First-principles data

| formula | space group | system | theory | remark | result |
|---|---|---|---|---|---|
| (30-37)[1-210] symmetrical tilt boundary in hexagonal close-packed ruthenium | - | - | LAK + Landauer transport | the same calculation in r2SCAN missed its lab check | resistance-area product 0.586 fΩ m²; electron reflection coefficient R (mean) 50.7 %; Landauer G/A 0.8653 ×10¹⁵ S/m² |
| Al₃Sc (scandium trialuminide) | Pm-3m, cubic | free-standing (111) slab, 3.07 nm thick,, 13 atomic layers, 300 K, current along [1-21] | DFT-r2SCAN | not checked against measurements | Sharvin conductance per unit width with E_F shifted by -0.2 eV 17.3 G₀/nm; Sharvin conductance per unit width with E_F shifted by -0.1 eV 15.2 G₀/nm; Sharvin conductance per unit width with E_F shifted by +0.1 eV 14.8 G₀/nm; Sharvin conductance per unit width with E_F shifted by +0.2 eV 14.9 G₀/nm |
| OH on an outer site of N in free-standing monolayer MoSi2N4 | - | - | r2SCAN+rVV10 | such values missed their lab check | transition level ε(+/0) measured from the VBM -0.16 eV; transition level ε(+/0) measured down from the CBM 2.06 eV; vacuum-referenced (+1/0) charge transition level -5.63 eV |
| the reaction MoCp(CO)3* → MoCp(CO)2* + CO* on Mo(110) | - | - | rev-vdW-DF2 | this method puts whole depositions too far uphill | reaction energy relative to isolated adsorbed species, without coadsorbate interactions 0.14 eV |
| hafnon (hafnium silicate) | - | F substitutional on O paired with a Hf monovacancy, charge -3, Cs symmetry, local vibrational mode: the only one, mainly a stretch of Si-F, in a phonon gap | DFT-r2SCAN | - | fraction of the mode's kinetic energy localized on the defect's F atom 0.53; fraction of the mode's kinetic energy on a Si atom 1.62 Å from the defect's F atom 0.34; inclination to the c axis of the motion of the fluorine atom in the defect 57 deg |
| amorphous Ta2O5 | - | reaction Ta-O + H2O → Ta-OH + H-O of one molecule with one Ta-O bond, at one 1.81 Å bond picked as typical, with the attacked Ta bonded to 5 O, and the leaving O to 2 Ta at an angle of 141° to the bond | r2SCAN+rVV10 | barely checked against measurements; a learned potential made the glass; probably about 0.2 eV too low, to judge by coupled cluster on molecules; the search is unsure in glasses with a metal; the attacked bond doesn't fully break | TS energy (relative to the isolated molecule and bare glass) 0.92 eV |
| gas-phase dissociative ionization e⁻ + SiCl3(OSiMe3) → SiCl3⁺ + OSiMe3 + 2 e⁻ | - | - | B2GP-PLYP-D3(BJ)//ωB97X-D3(BJ) | not checked against measurements | thermochemical threshold E_th(0 K) 13.77 eV |
| InMe2(OiPr) adsorbed on hydroxylated α-Al2O3(0001), with 15.3 bridging OH per nm² | - | coverage 0.73 per nm², intact | r2SCAN+rVV10 | - | closest bonding distance of adsorbate In to surface O 2.25 Å; O-H(surf)···O hydrogen bond length (shortest, H···O) 1.65 Å; maximum change in In–O bond length upon adsorption 0.101 Å; maximum change in In–C bond length upon adsorption 0.028 Å |